Task: estimate the r2SCAN+U+rVV10 result for tetragonal I₄In₂Mn [I4̄2m].
Answer: mass per unit volume 4.65 g cm⁻³ and decomposition energy (negative if stable) 143 meV per atom

Task: estimate the DFT (r2SCAN) result for a (100)-oriented surface of orthorhombic BCuPt₂ [Immm].
Answer: workfunction 4.87 eV

Task: estimate the DFT (r2SCAN) result for tetragonal Lu₃NiRh₂ [P4/mmm].
Answer: bulk modulus B 123 GPa

Q: What does DD-RSH-CAM give for trigonal AlC₂NSi₂ [P3m1]?
A: The calculated Eg^dir − Eg (DD-RSH-CAM) is 1.61 eV.

Q: What does DFT (r2SCAN) give for cubic AuHf₈Os₇ [Pm3̄m] (spin polarisation off)?
A: The E_f is -0.69 eV per atom.

Q: What does DFT (r2SCAN) give for Sr3LaH9 [Pm-3m]?
A: The G-modulus is 31 GPa and the E is 74 GPa.

Q: What does DFT (r2SCAN) give for CsSiAsTe [P-1]?
A: The calculated bandgap energy is 1.06 eV.

Q: What does DFT (r2SCAN) give for monoclinic HfO₅Sc₂ [C2/c]?
A: The mass per unit volume is 5.87 g cm⁻³, the decomposition energy (negative if stable) is 51 meV per atom and the atomisation energy per atom is 7.37 eV per atom.

Q: What does HSE06 without dispersion (on r2SCAN+D4's structures) give for rhombohedral antimony telluride (scheme: MBD-FI, parts: layers)?
A: The HSE06 interlayer binding energy without van der Waals correction is 1.7 meV Å⁻².

Q: What does r2SCAN+rVV10 give for triclinic Hg₉S₁₁Sr₃Te [P1]?
A: The mass per unit volume is 6.75 g cm⁻³.

Task: estimate the DFT (r2SCAN) result for cubic AcNiO₃ [Pm3̄m].
Answer: G-modulus 112 GPa and E 281 GPa

Q: What does hybrid DFT (HSE06) give for trigonal K₂O₈RbTmV₂ [P3̄m1] (remark: 4f levels left out)?
A: The calculated direct band gap is 5.10 eV and the calculated band-gap energy (incl. SOC) is 4.96 eV.